According to rev-vdW-DF2//r2SCAN+rVV10, the etch step (*O)SnF3 + HCl(g) → *OH + SnClF3(g) (HCl breaking the last Sn-O back bond; once the site has reacted with 2 HF; Sn in place of the reacting Si atom; the site also has a dative bond to *OH) on α-cristobalite SiO2(101) at a single-silanol coverage of 4.9 groups/nm² (computational cell spanning 1.63 nm² in the surface plane) (remark: not checked against measurements) has an adsorption energy E_ads before reaction (negative = exothermic) of -0.41 eV, an overall reaction energy (isolated reactants to isolated products) of 0.39 eV and a reaction energy ΔE at the most favourable site found (isolated reactants to isolated products) of 0.29 eV.

According to HSE06-D3(BJ)//r2SCAN+rVV10, the reaction Si-H* + SiH2(NEt2)2 → Si-SiH2(NEt2)* + HNEt2 (ligand exchange on a hydrogen-ended surface) on H-terminated Si(111) (one H per surface Si atom) (calculated in a cell of 1.15 square nanometers) (remark: not checked against measurements) has an adsorption energy E_ads of the reactant (negative = exothermic) of -0.72 eV, an overall reaction energy ΔE (isolated reactants → isolated products) of -0.03 eV, a ΔE_rxn (separated reactants → separated products, best site found) of -0.08 eV, a pre-desorption reaction energy E_rxn (vs. separated reactants) of -0.44 eV and a ΔE_des (gaseous product) of 0.42 eV.

According to r2SCAN+rVV10, the reaction S-H* + Hf(NMe2)4 → S-Hf(NMe2)3* + HNMe2 (first ligand exchange) on Ge(100)-(2×1) with 0.5 ML SH and 0.5 ML H, one of each per dimer, every SH on the same side of the dimer row (cell cross-section 1.28 nm² parallel to the surface) (remark: not checked against measurements; the reference surface relaxed to a lower form) has an E_ads before reaction (negative = bound) of -0.69 eV, a reaction energy ΔE, separated reactants → separated products of -1.13 eV, a pre-desorption reaction energy, from separated reactants to adsorbed products of -1.58 eV and an energy required to desorb the gaseous product of 0.44 eV.

At the HSE06-D3(BJ)//r2SCAN+rVV10 level, the etch step F2(g) → F (on a further Ge and a further Si) + F (on the site's own Si), with the surface's Ge-Si parted (the first reaction of F2 near the Si-Ge dimer bond of (*Ge)2(*GeF)SiF) on Si0.5Ge0.5(100)-(2×1) slab with every dimer atom bonded to a single F (initial Ge site coordination: 1 F at 1.74 Å + 3 Si at 2.40/2.41/2.46 Å, A_cell = 1.22 nm²) (remark: not checked against measurements; one random arrangement of the alloy) shows an E_ads before reaction (negative = bound) of 0.00 eV and a ΔE_rxn (separated reactants → product) of -6.61 eV.

At the rev-vdW-DF2//r2SCAN+rVV10 level, the etch step ClF3(g) → ClF2 (on 1 O) + F (on 1 Ti) (ClF3 breaking its Cl-F bond) on pristine rutile TiO2(110) (simulation cell with a 1.15 nm² cross-section parallel to the surface) (remark: not checked against measurements; sensitive to the slab's thickness) shows an E_ads before reaction (negative = bound) of -0.75 eV and a ΔE_rxn (separated reactants → product) of -1.62 eV.

At the rev-vdW-DF2//r2SCAN+rVV10 level, the ligand transfer F* + BCl3 → Cl* + BFCl2, which hands Cl to a top Hf atom (originally bonded to 5 F and 3 O) on fluorinated (-111) surface of monoclinic HfO2 with 18.3 F atoms per nm² (simulation cell with a 1.31 nm² cross-section parallel to the surface) (remark: not checked against measurements; the starting site has a lower form; the surface is metastable, as it has a lower form) shows an E_ads before reaction (negative = bound) of -0.33 eV and a reaction energy ΔE = E(separated products) − E(separated reactants), lowest-energy surface structure found of -0.14 eV.

According to HSE06-D3(BJ)//r2SCAN+rVV10, the etch step (*N)2(*NH)Si(NH2) + H2O(g) → (*N)(*NH)Si(NH2)(OH) + *NH (H2O breaking the Si-N back bond (to *N)) on β-Si3N4(0001) with 6.0 NH2 and 6.0 NH per nm² (1.50 nm² cell) (remark: not checked against measurements) has an E_ads before reaction (negative = bound) of -0.45 eV, a ΔE_rxn (separated reactants → product) of 1.01 eV and an energy of reaction at the most stable site found, referenced to the separated reactants of 0.12 eV.

At the RPBE//r2SCAN+rVV10 level, the reaction O-H* + TiCl4 → O-TiCl3* + HCl (first ligand exchange) on α-Al2O3(0001), hydroxylated, 15.3 bridging OH groups/nm² (cell cross-section 1.37 nm² parallel to the surface) (remark: not checked against measurements) shows an E_ads before reaction (negative = bound) of 0.35 eV, a reaction energy ΔE, separated reactants → separated products of 0.45 eV, a reaction energy ΔE, separated reactants → separated products, at the most favorable site found of -0.14 eV, a pre-desorption reaction energy, from separated reactants to adsorbed products of 0.35 eV and an energy required to desorb the gaseous product of 0.10 eV.

According to rev-vdW-DF2//r2SCAN+rVV10, the reaction BH3(g) → BH2* + H* (dissociative adsorption) at two neighbouring atoms of a step's edge (bare C and bare C) on 4H-polytype SiC, (0001) surface with bilayer steps, remaining dangling bonds terminated by H (cell cross-section 2.62 nm² parallel to the surface) (remark: not checked against measurements) has an E_ads before reaction (negative = bound) of -0.84 eV and a reaction energy ΔE, separated reactants → product of -4.45 eV.

At the RPBE//r2SCAN+rVV10 level, the etch step SF6(g) → 3 F (each on 1 Rh) + SF3 (near the surface, with no covalent bond to it), where the SF3 is held as a cation (SF6 breaking its S-F bond) on Rh (111) surface, no adsorbates (simulation cell with a 0.99 nm² cross-section parallel to the surface) (remark: not checked against measurements; its electronic state is in doubt; r2SCAN+rVV10's magnetism here may be an artefact) shows an E_ads before reaction (negative = bound) of 0.23 eV and a ΔE_rxn (separated reactants → product) of -0.94 eV.

At the rev-vdW-DF2//r2SCAN+rVV10 level, the reaction SiMe3(NMe2) → SiMe3* + NMe2* (dissociative adsorption) on MgO(100) surface without adsorbates (cell cross-section 1.41 nm² parallel to the surface) (remark: not checked against measurements) shows an E_ads before reaction (negative = bound) of -0.65 eV and a reaction energy ΔE, separated reactants → product of 0.53 eV.